{"compound": "WTeSe (11-28) surface", "space_group": "P-6m2, No. 187", "method": "r2SCAN+rVV10", "surface energy per unit area [J m-2]": 0.9}
{"compound": "TaMnCoAl", "space_group": "F-43m, No. 216", "method": "r²SCAN", "shear modulus [GPa]": 146, "Young's modulus of elasticity [GPa]": 360}
{"compound": "RbTl3Cr2V2Cl12", "space_group": "Pm", "method": "r²SCAN", "mean atomic volume [Å3/atom]": 26}
{"compound": "LiV3O4", "space_group": "Cmmm, No. 65", "method": "r²SCAN", "maximum local moment m_max [μ_B]": 1.88, "saturation magnetisation μ_0M_s [T]": 0.00, "absolute value of the spin polarization at EF [%]": 0.00, "energy gain of the FM state over the most stable alternative spin configuration [meV per magnetic atom]": -294}
{"compound": "Li12Al13O26", "space_group": "P1", "method": "r²SCAN", "bulk modulus B0 [GPa]": 149}
{"compound": "BaSr3In2O6Cl2", "space_group": "P2_1, No. 4", "method": "r2SCAN+rVV10", "bulk modulus B0 [GPa]": 83}
{"compound": "KPtO3", "space_group": "Pn-3", "method": "r²SCAN", "enthalpy of formation [eV per atom]": -1.0}
{"compound": "Ca3BiI3", "space_group": "Pm-3m, No. 221", "method": "r2SCAN+rVV10", "enthalpy of formation [eV per atom]": -1.6}
{"compound": "Hf3HgB4Bi", "space_group": "P3m1, No. 156", "method": "r²SCAN", "enthalpy of formation [eV per atom]": -0.7}
{"compound": "Na2Y14RhO14I14Br5", "space_group": "P-1, No. 2", "method": "r²SCAN", "enthalpy of formation [eV per atom]": -2.7}
{"compound": "thortveitite-type scandium pyrosilicate (110) surface", "method": "r²SCAN", "valence band maximum below the vacuum level [eV]": 7.5}
{"compound": "Mg3Cd4Zn8SnSe16", "space_group": "P-4m2, No. 115", "method": "HSEsol", "theoretical Eg [eV]": 0.7}